{"formula": "the gas-phase abstraction AlH(CH3)2 + OH → AlH(CH2)(CH3) + H2O", "xc": "ωB97X-D3(BJ)", "Hirshfeld stockholder charge on the first product's aluminum atom [e]": 0.52, "O-H distance (new bond, second product) [angstrom]": 0.96, "Mayer's bond order for the new oxygen-hydrogen bond in the second-listed product": 1.00, "Hirshfeld charge on O in the second product [e]": -0.33}
{"formula": "vapor-phase abstraction reaction of Al(CH₃)₂Cl with hydrogen atoms producing Al(CH₂)(CH₃)Cl and H₂", "xc": "ωB97X-D3(BJ)", "Hirshfeld stockholder charge on the first product's aluminum atom [e]": 0.55, "d(H–H) of the new bond in the second product [angstrom]": 0.76, "Mayer bond index for the second product's new H-H bond": 1.00}
{"formula": "the gas-phase abstraction Al(CH3)2Cl + Cl → Al(CH2)(CH3)Cl + HCl", "xc": "ωB97X-D3(BJ)", "Hirshfeld stockholder charge on the first product's aluminum atom [e]": 0.55, "Cl-H distance (new bond, second product) [angstrom]": 1.28, "Mayer's bond order for the new chlorine-hydrogen bond in the second-listed product": 0.99, "Hirshfeld charge on Cl in the second product [e]": -0.13}
{"formula": "bimolecular gas-phase abstraction step NH₂ + AlH(CH₃)₂ → NH₃ + AlH(CH₂)(CH₃)", "xc": "ωB97X-D3(BJ)", "Hirshfeld stockholder charge on the first product's aluminum atom [e]": 0.52, "N-H distance (new bond, second product) [angstrom]": 1.01, "Mayer's bond order for the new nitrogen-hydrogen bond in the second-listed product": 1.00, "Hirshfeld charge on N in the second product [e]": -0.33}